| Formula | Symmetry | Functional | Remark | Net moment [μB/atom] |
|---|---|---|---|---|
| NpO<sub>4</sub>Tl | P2<sub>1</sub>/c | r²SCAN | - | 0.00 |
| HfMo | Pm-3m | r²SCAN | the magnetic order is undecided | 0.29 |